Simulation summary

With DFT (r2SCAN), we obtain for Cd2OTe [I-42d] (+1.5% biaxial strain in the (001) plane) an E(ε) − E(0) of 1.180 meV atom⁻¹ and a mean in-plane stress σ∥ (positive = tensile) of 0.514 GPa.